First-principles data

| crystal | symmetry | system | theory | remark | result |
|---|---|---|---|---|---|
| amorphous Al2O3 with 7.2 OH per nm² | - | surface O atom (bonded to 2 Al; 4.9 Å below the adsorbate-free surface's top heavy atom) beside reacted Zr(NEtMe)4 (turned into C12H33N4Zr (with H from the slab, on O)), coverage 0.45 per nm² | r2SCAN on r2SCAN+rVV10 geometries | one small patch, and a learned potential made the glass; the surface is metastable, as it has a lower form; other products may be lower | Bader charge on O in the ground state -1.64 e; Bader charge of O with the core hole (hole charge included) -0.91 e |
| OH-terminated anatase TiO$_2$(001) (4.7 terminal OH nm⁻²) | - | surface O atom (bonded to H and Ti, and to Ti of the adsorbate; 0.4 Å above the adsorbate-free surface's top heavy atom) beside the adsorbed product of the step O-H* + Ti(OMe)4 → O-Ti(OMe)3* + MeOH, adsorbate coverage of 0.78 per nm² | r2SCAN on r2SCAN+rVV10 geometries | the real surface's full reconstruction is left out; the product may have lower forms | Bader charge on O in the ground state -1.27 e; Bader charge of O with the core hole (hole charge included) -0.79 e |
| a-Ta$_2$O$_5$ functionalized with OH at 4.7 groups/nm² | - | surface O atom (bonded to H and Ta, and to Ti of the adsorbate; 2.1 Å below the adsorbate-free surface's top heavy atom) beside the adsorbed product of the step O-H* + O-Ti(NMe2)3* → (O)2Ti(NMe2)2* + HNMe2 (earlier: Ti(NMe2)4 binds at O-H and loses NMe2 as HNMe2), adsorbate coverage of 0.79 per nm² | r2SCAN on r2SCAN+rVV10 geometries | one small patch, and a learned potential made the glass; the surface is metastable, as it has a lower form; the product may have lower forms | Bader charge on O in the ground state -1.29 e; Bader charge of O with the core hole (hole charge included) -0.81 e |
| ZrSiO4 | I41/amd | La on Zr's site next to P on Si's site, charge 0 | DFT-r2SCAN | - | ⟨q$_{Bader}$⟩ over 2 O atoms at 1.4 Å from the defect centre -1.50 e; q$_{Bader}$(O) for one atom 2.5 Å from the defect center -1.49 e; q$_{Bader}$(O) for one atom 2.6 Å from the defect center -1.49 e; ⟨q$_{Bader}$⟩ over 2 O atoms at 2.8 Å from the defect centre -1.49 e; ⟨q$_{Bader}$⟩ over 2 O atoms at 3.0 Å from the defect centre -1.49 e; ⟨q$_{Bader}$⟩ over 2 O atoms at 3.8 Å from the defect centre -1.50 e |
| a-SiO$_2$ functionalized with OH at 4.1 groups/nm² | - | surface O atom (bonded to Si, and to Mo of the adsorbate; accepting an H bond from O; 1.0 Å below the adsorbate-free surface's top heavy atom) beside the adsorbed product of the step O-H* + (O)2MoCl3* → (O)3MoCl2* + HCl (earlier: MoCl5 binds at O-H and loses Cl as HCl, then the grafted group loses Cl as HCl to another O-H), adsorbate coverage of 0.69 per nm² | r2SCAN on r2SCAN+rVV10 geometries | one small patch, and a learned potential made the glass; the surface is metastable, as it has a lower form; the product may have lower forms | Bader charge on O in the ground state -1.41 e; Bader charge of O with the core hole (hole charge included) -0.85 e |
| monoclinic ZrO$_2$ | - | Vac$_\text{O}$–Mg$_\text{Zr}$ complex, -2 charge state, on the oxygen site with 4 zirconium neighbors between 2.15 and 2.27 Å | DFT-r2SCAN | the vacancy's electrons may be shared out unevenly | q$_{Bader}$(O) for one atom 2.1 Å from the defect center -1.40 e; q$_{Bader}$(O) for one atom 2.2 Å from the defect center -1.40 e; q$_{Bader}$(O) for one atom 2.3 Å from the defect center -1.33 e; q$_{Bader}$(O) for one atom 2.4 Å from the defect center -1.32 e; net Bader charge of one zirconium atom located 2.7 Å from the center of the defect, for the lower-valued of 2 kinds of site there 2.11 e; Bader charge of one Zr atom 2.7 Å from the defect center (higher value of the 2 types at that distance) 2.35 e |
| hexagonal La2O3 | P-3m1 | Ge on La's site, charge -3, atom: O with 1 Ge at 2.09 Å and 5 La at 2.60 to 2.90 Å, 2.1 Å from the defect | DFT-r2SCAN | - | ground-state Bader charge of O -1.40 e; Δq$_{Bader}$(O) relative to the pristine bulk 0.04 e |
| clean m-HfO$_2$(001) | - | surface O atom (bonded to 3 Hf; 2.7 Å below the adsorbate-free surface's top heavy atom; one of 2 alike) beside intact adsorbed CHF3, adsorbate coverage of 0.95 per nm² | r2SCAN on r2SCAN+rVV10 geometries | the surface is metastable, as it has a lower form; a bond of the surface opens | Bader charge on O in the ground state -1.27 e; Bader charge of O with the core hole (hole charge included) -0.78 e |
| beta-Ga$_2$O$_3$ | C2/m, #12 | Zn$_\text{Ga}$–Ge$_\text{Ga}$ complex, 0 charge state, on the gallium site with 4 oxygen neighbors between 1.84 and 1.87 Å | DFT-r2SCAN | - | q$_{Bader}$(O) for one atom 1.1 Å from the defect center -1.29 e; ⟨q$_{Bader}$⟩ over 2 O atoms at 2.3 Å from the defect centre -1.30 e; q$_{Bader}$(O) for one atom 2.4 Å from the defect center -1.29 e; q$_{Bader}$(O) for one atom 2.5 Å from the defect center -1.29 e; q$_{Bader}$(O) for one atom 2.9 Å from the defect center -1.30 e; q$_{Bader}$(O) for one atom 3.2 Å from the defect center -1.30 e |
| zircon-type HfSiO$_4$ | - | H$_\text{i}$–Vac$_\text{O}$ complex, charge -3, atom: O with 1 Si at 1.58 Å and 1 Hf at 1.99 Å, 4.3 Å from the defect | DFT-r2SCAN | - | ground-state Bader charge of O -1.48 e; Δq$_{Bader}$(O) relative to the pristine bulk 0.00 e |
| rutile GeO$_2$ | - | Au$_\text{Ge}$, charge state +1 | DFT-r2SCAN | - | ⟨q$_{Bader}$⟩ over 6 O atoms at 2.0 Å from the defect centre -1.07 e; ⟨q$_{Bader}$⟩ over 2 Ge atoms at 2.9 Å from the defect centre 2.60 e; ⟨q$_{Bader}$⟩ over 4 O atoms at 3.3 Å from the defect centre -1.29 e; ⟨q$_{Bader}$⟩ over 3 O atoms at 3.5 Å from the defect centre -1.29 e; q$_{Bader}$(Ge) for one atom 3.5 Å from the defect center 2.59 e; ⟨q$_{Bader}$⟩ over 2 O atoms at 5.2 Å from the defect centre -1.29 e |
| HfZrO$_4$ | Pc, #7 | Ta$_\text{Hf}$–C$_\text{O}$ complex, polar orthorhombic, layer-by-layer Hf/Zr ordering on (001), defect charge -3, O site (nearest neighbors: 2 Hf at 2.13–2.25 Å, 2 Zr at 2.13–2.26 Å) | DFT-r2SCAN | - | q$_{Bader}$(O) for one atom 3.0 Å from the defect center -1.31 e; q$_{Bader}$(O) for one atom 3.2 Å from the defect center -1.36 e; q$_{Bader}$(O) for one atom 3.3 Å from the defect center -1.32 e; q$_{Bader}$(Zr) for one atom 3.5 Å from the defect center 2.42 e; q$_{Bader}$(O) for one atom 3.5 Å from the defect center -1.34 e; q$_{Bader}$(O) for one atom 3.6 Å from the defect center -1.33 e |
| O(2×2)/Ru(0001) surface with hcp-site O at 1/4 ML coverage | - | surface O atom (bonded to 3 Ru, and to Si of the adsorbate; 0.1 Å above the adsorbate-free surface's top heavy atom) beside intact adsorbed SiBr4, adsorbate coverage of 0.99 per nm² | r2SCAN on r2SCAN+rVV10 geometries | at best metastable, as a reacted form is lower | Bader charge on O in the ground state -1.33 e; Bader charge of O with the core hole (hole charge included) -0.89 e |
| a-InGaZnO$_4$ functionalized with OH at 6.9 groups/nm² | - | surface O atom (bonded to Zn and Ga, and to Ta of the adsorbate; 0.5 Å below the adsorbate-free surface's top heavy atom) beside the adsorbed product of the step O-H* + O-Ta(NMe2)4* → (O)2Ta(NMe2)3* + HNMe2 (earlier: Ta(NMe2)5 binds at O-H and loses NMe2 as HNMe2), adsorbate coverage of 0.86 per nm² | r2SCAN on r2SCAN+rVV10 geometries | one small patch, and a learned potential made the glass; the surface is metastable, as it has a lower form; the product may have lower forms | Bader charge on O in the ground state -1.28 e; Bader charge of O with the core hole (hole charge included) -0.81 e |
| MgO | Fm-3m | N on O's site next to Ti on Mg's site, charge +1 | DFT-r2SCAN | - | ⟨q$_{Bader}$⟩ over 4 O atoms at 2.3 Å from the defect centre -1.56 e; ⟨q$_{Bader}$⟩ over 4 Mg atoms at 2.4 Å from the defect centre 1.66 e; q$_{Bader}$(Mg) for one atom 3.1 Å from the defect center 1.67 e; ⟨q$_{Bader}$⟩ over 5 O atoms at 3.2 Å from the defect centre -1.66 e; ⟨q$_{Bader}$⟩ over 3 Mg atoms at 3.2 Å from the defect centre 1.67 e |
| NiSi2 | Fm-3m | O trapped at a vacancy of Ni, O next to 2 Si | DFT-r2SCAN | - | Bader charge on O -1.67 e; V$_{Bader}$(O) 11.8 Å3 |